According to r2SCAN meta-GGA, Hf7N8 in R-3m, #166 has a calculated band gap Eg of 0.00 eV.